Ag₄BaSb₂ (P4₂/mnm, #136) by GGA-PBEsol → density of states within about 0.4 eV of the Fermi level 0.255 states/eV per atom, shear modulus (Hill average) 20.20 GPa, Young's modulus (Hill average) 55.12 GPa, elastic constant C11 76.95 GPa, elastic constant C12 62.33 GPa, elastic constant C13 56.06 GPa
Y3Cu2Zn4 (C2/m) by HSE03 → calculated band gap 0.00 eV
HfCu₂P₂ (P3̄m1, #164), Ta incorporated on the Hf sublattice, sublattice concentration 1/6 by AM05 → density of states within about 0.4 eV of the Fermi level 0.228 states/eV per atom
Ga₂In₅N₇ (I4̄m2, #119), As incorporated on the N sublattice (site 1 of 4), 7.14% As doping by HSE06 → calculated gap between filled and empty levels 0.141 eV
Zn₂CdBe₂Se₅ (R3m, #160) by DSH → calculated widest gap near the Fermi level 2.868 eV, calculated gap between filled and empty levels 2.868 eV
Sc3Ru2Ir (P4/mmm), (110) surface, 6.7 Å film by GGA-PBEsol → density of states within about 0.2 eV of the Fermi level 0.963 states/eV per atom
AlKSiO₄ (I4̄, #82), Pb incorporated on the Al sublattice, sublattice concentration 1/4 by mBJ → calculated widest gap near the Fermi level 4.326 eV, calculated gap between filled and empty levels 1.225 eV
GaNi₅FeMn (Amm2, #38) by GGA-PBEsol → energy of formation -0.12 eV/atom
HfCu₂Sr₂Se₅ (C2/m, #12) by HISS+SOC → calculated band gap 1.01 eV
YPt4Ge (Pmma), (001) surface, 6.8 Å film by r²SCAN+SOC (remark: doubtful) → density of states within about 0.2 eV of the Fermi level 0.421 states/eV per atom
GeSi₅ (P2₁/m, #11) by mBEEF → calculated band gap 0.99 eV
Y₄SiPTeSe (P2/m, #10) by HSE06 → volume 25.2 Å³/atom
AlCo₂Ge (Fm3̄m, #225), Ga incorporated on the Al sublattice, sublattice concentration 1/8 by r²SCAN+rVV10 → density of states within about 0.4 eV of the Fermi level 0.304 states/eV per atom, spin polarisation near the Fermi level 36.55 %, net spin moment of the cell 11.07 μB, largest spin moment on one atom 0.809 μB
YC₃O₆H₃ (R3m, #160) by r²SCAN → calculated widest gap near the Fermi level 4.557 eV, calculated gap between filled and empty levels 4.557 eV
Zn2SiGeP3Sb (P1) by HSE06 → shear modulus (Hill average) 48.15 GPa, Young's modulus (Hill average) 119.3 GPa, energy of mixing from Zn2Si2P3Sb and Zn2Ge2P3Sb in the C2 structure 0.116 meV/atom, Poisson's ratio (Hill average) 0.239, longitudinal speed of sound in a polycrystal 5.707 km/s, transverse speed of sound in a polycrystal 3.342 km/s
Ni₄Rh (I4/mmm, #139), (110) surface, thickness t = 7.2 Å by GGA-PBEsol → work function 5.07 eV
LaBaTe₂ (R3̄m, #166), Se incorporated on the Te sublattice, sublattice concentration 1/14 by r²SCAN → lattice constant a 4.706 Å, lattice constant c 23.69 Å, mean distance from the doped site to its 6 nearest neighbours 3.250 Å, change in volume per atom -1.237 %
InCaN (P4/nmm, #129), neutral Ca monovacancy, periodic cell with 24 atoms by r²SCAN → mean outward shift of the defect site's first shell of neighbours 0.167 Å, largest shift of a host atom 0.183 Å
Sc₂AsSe (R3̄m, #166), (112̄0) surface, thickness t = 3.8 Å by GGA-PBEsol → density of states within about 0.2 eV of the Fermi level 0.701 states/eV per atom
Zr3Cr2N5 (C2/m), neutral Zr vacancy (site 1 of 2), 30-atom cell, from the pure elements by GGA-PBEsol → defect formation energy 2.85 eV
cesium hexachloroplumbate(IV) (P3̄m1, #164) by LDA (remark: doubtful: it includes the strain energy of another functional's geometry) → energy of formation -1.59 eV/atom
chalcopyrite zinc silicon arsenide, Sb incorporated on the As sublattice, sublattice concentration 1/16 by LDA (remark: doubtful: it includes the strain energy of another functional's geometry) → substitution energy 0.69 eV
In₃Ni₂ (P3̄m1, #164), Ru incorporated on the In sublattice (11-fold site), sublattice concentration 1/18 by GGA-PBEsol → density of states within about 0.4 eV of the Fermi level 0.495 states/eV per atom
Ba2CoN2 (I4/mmm), (001) surface, 6.3 Å film by r²SCAN (remark: doubtful) → surface energy 0.55 J/m2
Ga₃In₅Se₄S₄ (P3m1, #156), neutral In monovacancy (site 1 of 5), 48-atom supercell, elemental reference states by SOGGA (remark: doubtful: it includes the strain energy of another functional's geometry) → defect formation energy 2.28 eV
Zr3NbCu2 (P4/mmm), (101) surface, 9.3 Å film by HSE12s → calculated band gap 0.00 eV
Cd₄MgS₃TeSe (Pm, #6) by revM06 → calculated band gap 2.67 eV
RbEuS2O8 (C2/c), N substituting for O (site 2 of 4), 1 in 32 by GGA-PBEsol → substitution energy 4.85 eV
LiFeO3 (P1), neutral O vacancy (site 6 of 6), 30-atom cell by r²SCAN (remark: not the ground state) → net spin moment of the cell 18 μB, largest spin moment on one atom 2.904 μB
cotunnite hafnium oxide (Pnma, #62), Ag incorporated on the Hf sublattice, 25% Ag doping by r²SCAN → lattice constant a 5.825 Å, lattice constant b 3.341 Å, lattice constant c 6.376 Å, mean distance from the doped site to its 9 nearest neighbours 2.391 Å, change in volume per atom 4.162 %
ScNbSi (P4/nmm), neutral Nb-on-Sc antisite, 24-atom cell, from the pure elements by GGA-PBEsol → defect formation energy 0.45 eV
Sr2PbO4-type cadmium stannate, Au incorporated on the Sn sublattice, sublattice concentration 1/4 by r²SCAN (remark: doubtful) → net spin moment of the cell 0.938 μB